{"formula": "LiAgSe", "sg": "F-43m", "xc": "SCAN0", "calculated band gap [eV]": 1.7}
{"formula": "CoNiCu", "sg": "Imm2, orthorhombic", "xc": "GAM", "calculated band gap [eV]": 0.0}